Simulation summary

We ran PET-MAD-S 1.6 (machine-learned potential) on ordered Sc0.6Ga0.4N in C2/m and found that its formation energy from the elements is -1.38 eV/atom.
We ran PET-MAD-S 1.6 (machine-learned potential) on KGaSe2 in I-42d and found that its formation energy from the elements is -1.10 eV/atom.
We ran AM05 on RbSnAlF6 in P1 (remark: doubtful: it includes the strain energy of another functional's geometry) and found that its formation energy from the elements is -2.89 eV/atom.
We ran r2SCAN+rVV10 on MoCu3 in Pmm2 and found that its formation energy from the elements is 0.28 eV/atom.
When Lu2PdAg in P4/mmm is calculated with rev-vdW-DF2, the formation energy from the elements is -0.63 eV/atom.
We ran r²SCAN on Ti2Sn3C5 in R3m and found that its formation energy from the elements is 0.26 eV/atom.
We ran LAK on ordered Sn0.2Si0.8C in R3m (remark: doubtful: it includes the strain energy of another functional's geometry) and found that its formation energy from the elements is 0.05 eV/atom.
We ran LDA on BeZn2STe2 in P63mc and found that its formation energy from the elements is -0.51 eV/atom.
We ran PBEsol on MnRhPtGa in F-43m and found that its formation energy from the elements is -0.48 eV/atom.
We ran PBEsol+D3(BJ) on LaAgMgIn4 in P4/mmm and found that its formation energy from the elements is -0.30 eV/atom.
When Fe4Pt5 in I4/mmm is calculated with MACE-MPA-0 (machine-learned potential), the formation energy from the elements is -0.17 eV/atom.
When In2AlAsSb2 in I-4m2 is calculated with MACE-MPA-0 (machine-learned potential), the formation energy from the elements is -0.17 eV/atom.
We ran SCAN+rVV10 on RbZnSbI6 in P312 and found that its formation energy from the elements is -0.90 eV/atom.
We ran r²SCAN on Na3Sr3P2Sb in P-62m and found that its formation energy from the elements is -0.98 eV/atom.
When HfZr5In3N3 in Cm is calculated with HSE06, the formation energy from the elements is -1.16 eV/atom.
We ran PBEsol on WRh in P4/mmm and found that its formation energy from the elements is -0.19 eV/atom.